Compound, Symmetry, Case, Method, Result
MgMnTe2, P-4m2, (001) surface, r2SCAN+rVV10, surface energy 0.56 J/m2
orthorhombic Sr2Ga2O5, #46, -, derived from r2SCAN and from the RPA on formation and cohesion (on r2SCAN's orbitals), disagreement between the RPA's formation energy and the functional's 0.059 eV per atom